CuMn3O7(001) slab (space group P-1), on: cation; r2SCAN+U; Ead of CO on a metal(loid) cation -0.66 eV